CdZnO2 in I-42d
functional: r²SCAN+rVV10
magnetization M: 0.00 Bohr magnetons per atom

Mg3ZnO4 in Pm-3m
functional: r²SCAN+rVV10
atomic volume: 9.3 A^3/atom